We ran rev-vdW-DF2 on an ordered monolayer of the carboxylic acid C9H18O2 (R-COOH → RCOO* + ½ H2, R = octyl) on bare Cu(110) surface (5.58 molecules per nm², 1 per cell) (remark: this kind of calculation missed its lab check; such tilts were far too large) and found that its tail tilt angle θ from the surface normal is 24 deg.
We ran RPBE//r2SCAN+rVV10 on initially bare Ag(100), after adsorbing 24.1 O per nm² (1.33 nm² cell) (remark: a rebuilt layer, which a real surface needn't reach; r2SCAN+rVV10 missed its lab check on level shifts; the slab may be too thin) and found that its φ is 5.17 eV and its work function change upon surface modification is 1.12 eV.
When a surface Hf atom (bonded to 6 O, and to N of the adsorbate; 1.3 Å below the adsorbate-free surface's top heavy atom; one of 3 alike) beside the adsorbed product of the step ZrCp(NMe2)3 → Zr(C5H5)(NMe2)2* + NMe2* on clean monoclinic HfO2(-111) surface (coverage 0.76 per nm²) is calculated with r2SCAN ΔSCF on r2SCAN+rVV10 geometries (remark: its lab check passed, but had no case like this; its calibration, in a metal, may not carry over; the product may have lower forms; less sure for a transition metal in a compound), the Hf 4f7/2 core ionization energy (relative to the vacuum level of the surface with no adsorbate, calibrated using one experimental peak) is 21.54 eV.
We ran RPBE//rev-vdW-DF2 on the reaction CH2CHCHC* → CHCHCHC* + H* on Ir(100) and found that its reaction barrier measured from the adsorbed reactant is 0.29 eV.
When intergranular diffusion of La along the Σ5 (210)[001] symmetrical tilt boundary in fcc Rh is calculated with PBEsol (remark: the same calculation in r2SCAN missed its lab check), the ΔE for moving the solute from its most stable bulk Rh site to the segregation site (negative = downhill) is -3.31 eV.
We ran PBEsol on the band of the antisymmetric C-H stretch of CH3 bonded to Si (6 modes per cell) at the reacting site after the step SiMe3(NMe2) → SiMe3* + NMe2* on bare α-quartz SiO2(0001) surface, dangling bonds closed by siloxane bridges (1.4 nm² cell) (remark: the product may have lower forms) and found that its mean internuclear distance r of the bonds taking part in the stretch is 1.103 Å.
When thermal Mo ALD on Mo(111) with [MoO2(acac)2] as precursor and Si2H6 as co-reactant (doses: 10 Pa for 2 s then 100 Pa for 10 s, with 5 s purges, acac: acetylacetonate) is calculated with a mean-field microkinetic model on RPBE//rev-vdW-DF2 (worse than guessing on published processes) (remark: this model missed its lab check; the precursor already loosens a ligand as it lands; the model has no sink for the precursor's carbon, so any that stays limits growth; no growth of Mo, with solid MoSi2 favoured; that may be false, as this functional puts deposition too far uphill), the net Mo deposition per ALD cycle at 400 °C is 0.00 atoms/nm².
When the reaction Ru(dmpd)2* + H* → Ru(dmpd)* + Hdmpd* on Ru(0001) precovered with 5.0 H per nm² (1.59 nm² cell, Hdmpd: 2,4-dimethyl-1,3-pentadiene, dmpd: 2,4-dimethylpentadienyl) is calculated with optB88-vdW//rev-vdW-DF2 (remark: the same calculation in rev-vdW-DF2 missed its lab check on clean surfaces' barriers; the search may have missed a lower arrangement of the layer; only an estimate, as no saddle converged), the barrier height from the separately adsorbed reactants is 0.72 eV.
When a threefold-coordinated Ge atom with one dangling bond and three Ge neighbours, near the interface between SiO2 and Ge(001) (1.1 Å into the Ge from interface 2, total charge 0, reaction: Ge• + HF → Ge-F + H) is calculated with RPBE (remark: one path at one site in one model; a route with other bond changes is lower; not checked against measurements), the ETS − E(DB⁰) − E(HF, gas) is 2.13 eV.
When the homogeneous gas-phase protolytic reaction between BBr(NH2)2 and NH3 producing B(NH2)3 and HBr is calculated with transition-state theory with Eckart tunneling on PW6B95-D3(BJ)//ωB97X-D3(BJ) (remark: the same calculation in ωB97M-V missed its lab check on rates), the log10 of the high-pressure-limit rate constant (cm³ molecule⁻¹ s⁻¹) at 100 °C is -16.8, the log10 of the high-pressure-limit rate constant (cm³ molecule⁻¹ s⁻¹) at 200 °C is -16.0, the log10 of the high-pressure-limit rate constant (cm³ molecule⁻¹ s⁻¹) at 300 °C is -15.6 and the log10 of the high-pressure-limit rate constant (cm³ molecule⁻¹ s⁻¹) at 400 °C is -15.2.
When the scandium–magnesium complex (Sc_Si–Mg_Si) in 4H-silicon carbide (4H polytype, charge 0, spin 3/2, on the hexagonal site of Si and the quasi-cubic site of Si, about Cs symmetry, nucleus: C with 3 Si at 1.88 to 1.89 Å and 1 Mg at 2.12 Å, 3.55 Å from the atom with the most spin) is calculated with HSE06 (remark: the ground state is unsure), the smallest-magnitude principal value of the ¹³C hyperfine tensor is -0.37 MHz, the A(¹³C) principal value (second largest in magnitude) is -0.99 MHz, the ¹³C hyperfine tensor eigenvalue with the largest absolute value is 44.5 MHz and the core-polarization contribution to the ¹³C isotropic hyperfine coupling constant is -18.2 MHz.
When the pre-reactive complex for gas-phase ligand exchange between SnHCl and AlH3 to form SnH2 and AlH2Cl (singlet) is calculated with PBE0-D3(BJ)//ωB97X-D3(BJ) (remark: not checked against measurements), the enthalpy relative to the separated reactants at 298 K is -141.9 kJ mol⁻¹.
When gaseous Zn(OH)(dmap) (name: (1-dimethylamino-2-propoxo)(hydroxo)zinc) is calculated with binary-encounter-Bethe (BEB) theory on Hartree-Fock orbitals with an ωB97M-V threshold (remark: this method missed its lab check), the maximum total electron-impact ionization cross section is 20.2 Å².
When an O atom (bonded to 2 In and 1 Ga; 3.83 Å from the defect) at an O vacancy (charge +2; the missing O was bonded to 2 In and 1 Zn; nearest metals Zn at 1.9 Å, In at 1.9 Å, In at 2.3 Å, In at 3.1 Å and In at 3.2 Å) in amorphous In-Ga-Zn oxide (In:Ga:Zn = 4:1:1) is calculated with LAK on r2SCAN geometries (remark: such values missed their lab check; a learned potential made the glass), the ¹⁷O quadrupolar coupling constant C_Q is 4.91 MHz.
When the etch step (*N)3Si(NH2) + HF(g) + NH3(g) → (*N)2SiF(NH2) + *NH + NH3(g) (HF breaking the Si-N back bond, with NH3 as the proton's relay) on a-Si3N4 with 4.3 NH2/nm² and 4.3 NH/nm² (at the Si that starts bonded to N at 1.72, N at 1.75, N at 1.77 and N at 1.77 Å, whose 1.77 Å bond breaks, 1.16 nm² cell) is calculated with rev-vdW-DF2//r2SCAN+rVV10 (remark: r2SCAN+rVV10 missed its lab check on barriers; a higher saddle may lie on the way; its edge-sharing tetrahedra may be unusually reactive; one patch of a glass that a learned potential made; one site of one small amorphous model; the barrier may be largely the molecule's release from another site; the surface is metastable, as it has a lower form), the forward barrier from the adsorbed state is 2.20 eV.
We ran PBEsol on rescaled r2SCAN geometries on a free-standing [010] NW (diameter 0.61 nm) of orthorhombic Ru2Si (Pnma) (9 atoms per repeat, as Ru6Si3, 300 K, current along the wire) (remark: not checked against measurements) and found that its ballistic conductance Gb is 3.24 G₀, its ballistic conductance per unit cross-sectional area is 0.867 ×10¹⁵ S/m², its ballistic conductance per unit area relative to bulk is 1.15, its fraction of bulk conductivity at the same constant scattering time is 0.778 and its percentage of ballistic conductance carried by majority-spin electrons is 50 %.
We ran PBEsol ΔSCF on r2SCAN+rVV10 geometries on a surface O atom (bonded to 2 Ti, and to Hf of the adsorbate; 0.9 Å below the adsorbate-free surface's top heavy atom) beside intact adsorbed HfI4 on (001)-oriented anatase TiO2 after surface hydroxylation (4.7 × 10¹⁴ terminal OH groups/cm²) (coverage 0.78 per nm²) (remark: its lab check passed, but had no case like this; the real surface's full reconstruction is left out) and found that its O 1s core ionization energy (relative to the vacuum level of the surface with no adsorbate, calibrated using one experimental peak) is 535.92 eV and its O 1s binding energy shift relative to the substrate peak is 0.23 eV.
We ran r2SCAN with semicore states on a Zn atom (bonded to 4 O at 1.94 to 2.05 Å) in amorphous InGaZnO_x (In/Ga/Zn molar ratio 2/1/3) (defect-free, quenched sample 5) (remark: such values missed their lab check; a learned potential made the glass) and found that its ⁶⁷Zn quadrupole coupling constant (C_Q) is -15.2 MHz.
We ran optB88-vdW//rev-vdW-DF2 on the formation of adsorbed atomic Al and adsorbed N(CH3)3 from Al(N(CH3)3)* on Pt(111) (remark: the same calculation in rev-vdW-DF2 missed its lab check) and found that its reaction barrier measured from the adsorbed reactant is 1.43 eV.
We ran HSE06 on interstitial O atom in the vicinity of the a-ZrO2/a-SiO2 interface (0.6 Å into the amorphous ZrO2 from interface 1, bonded to 2 O at charge +2, bonded to 2 Si + 1 Zr at charge -2) (remark: one site in one model; includes a wider rearrangement of the stack; the defect moves or rebonds away from this site; not converged with the cell's size; an unsure charge correction; its depth differs with its charge; this method missed its lab check) and found that its effective electron correlation energy, U_eff, of the defect in charge state -1 is -1.46 eV.
When a surface Al atom (bonded to 3 N and F; 1.8 Å below the adsorbate-free surface's top heavy atom; one of 2 alike) beside intact adsorbed SiH4 on (0001) surface of AlN with three fluorine atoms for every four outermost aluminum atoms (coverage 1.00 per nm²) is calculated with r2SCAN on r2SCAN+rVV10 geometries (remark: the slab has an unscreened polarization field; a bond of the surface opens), the atoms-in-molecules (AIM) charge on Al in the ground state is 2.42 e, the atoms-in-molecules (AIM) charge on Al with the core vacancy present and its charge counted is 2.68 e and the difference between the highest and lowest initial-state Al 2p3/2 shifts of like atoms is 0.22 eV.
We ran ωB97M-V/C-PCM//B3LYP-D4 on the reaction of the OH⁻ anion with AlF2(H2O)–OAl(OH)2(H2O) (model compound for Al2O3) that cleaves the Al–O linkage in water (3 further explicit waters, etchant at 1 mol/L, hydrolysis) (remark: this method missed its lab check; the metal has fewer neighbors than in many solids, so may react far more easily than its film; the metal may hold too few waters; ωB97M-V's barriers on metals are below measured ones; forms with a further bridge, which can be much lower, were left out) and found that its activation free energy at 25 °C (largest rise from the reactants or any earlier minimum) is 15.6 kJ mol⁻¹ and its log10 of the Eyring rate constant per bond (s⁻¹) at 25 °C and 1 M etchant is 10.1.
When a rhodium interstitial (Rh_i) in α-alumina (charge +2, spin 1/2, about Ci symmetry, nucleus: Al with 6 O at 1.80 to 2.09 Å and 1 Rh at 2.27 Å, 2.27 Å from the atom with the most spin, mean of 2 alike) is calculated with HSE06 (remark: the isotropic part lacks core polarization), the smallest-magnitude principal value of the ²⁷Al hyperfine tensor is -9.49 MHz, the intermediate-magnitude principal value of the ²⁷Al hyperfine tensor is -11.8 MHz and the largest-magnitude principal component of A(²⁷Al) is -12.0 MHz.
When a Ga atom (bonded to 4 O; 3.84 Å from the defect) (the lower in shift of 2 such) at an O vacancy with one H 2.5 Å away (charge -1; as H on metal; the missing O was bonded to 2 Ga and 2 Zn; the metals nearest to the vacant site are Zn at 1.6 Å, Ga at 2.1 Å, Ga at 2.2 Å, Zn at 2.4 Å and Ga at 3.6 Å) in amorphous Ga-Zn oxide (Ga:Zn = 2:1) is calculated with r2SCAN (remark: not checked against measurements; a learned potential made the glass; metals trap two of the electrons; without the cell's charged background, about 0.2 eV higher per unit of positive charge; with the core hole its sign may differ), the initial-state ΔBE(Ga 1s) vs. the Ga mean in the defect-free film is -0.22 eV and the defect-induced initial-state shift in the Ga 1s binding energy of the same atom is -0.05 eV.